{"formula": "Sr₂TeI₂", "sg": "P3̄m1", "case": "(0001) plane strained biaxially by +2%, remaining dimensions unchanged", "xc": "vdW-DF-cx", "theoretical E_gap [eV]": 3.05}